Simulation summary

We ran PBEsol ΔSCF on r²SCAN+rVV10 geometries on a surface Co atom (bonded to H and 9 Co, and to C of the adsorbate; 0.1 Å above the adsorbate-free surface's top heavy atom) beside intact adsorbed AlEt3 on clean Co(0001) surface (at a coverage of 1.19/nm²) (remark: its lab check passed, but had no case like this; partly dissociated, with a bond stretched by over 18%; at best metastable, as a reacted form is lower; about the mean of a spin-split line) and found that its core-level Co 2p3/2 binding-energy shift (relative to the substrate's own line) is -0.16 eV.